When KCr5Se8 in C2/m is calculated with r²SCAN, the bulk modulus is 51 GPa.
When Ti2Mn2Fe2GaAl in P-4m2 is calculated with r²SCAN, the bulk modulus is 109 GPa.
We ran r²SCAN on BaCu2Ga in R-3m and found that its bulk modulus is 56 GPa.
When Pd8Zn2Se in P4/mmm is calculated with r²SCAN, the bulk modulus is 158 GPa.
We ran r2SCAN+U on V3O5F3 in Cc and found that its bulk modulus is 57 GPa.
When C6H7Cl2N in P-1 is calculated with r2SCAN+rVV10, the bulk modulus is 17 GPa.
When NiRhCuAl in F-43m is calculated with r²SCAN, the bulk modulus is 200 GPa.
We ran r²SCAN on SmZnTl in P63/mmc and found that its bulk modulus is 68 GPa.
When FePt6Ag in P4/mmm is calculated with r²SCAN, the bulk modulus is 232 GPa.
We ran r²SCAN on Ce2Ni7P4 in Pmn21 and found that its bulk modulus is 150 GPa.
When Mn4Co8Al3Ge in R-3m is calculated with r²SCAN, the bulk modulus is 200 GPa.
When SmPdP in P63/mmc is calculated with r²SCAN, the bulk modulus is 120 GPa.